Calculated properties

Crystal; Space group; System; Theory; Density of states within about 0.4 eV of the Fermi level [states/eV per atom]
tetragonal BaMnRhP2 (barium manganese rhodium phosphide); I-4m2; Re atom occupying a Mn lattice site, sublattice concentration 1/5; HSE; 0.325
rhombohedral Hf2V3Fe intermetallic; R-3m; -; LAK; 1.014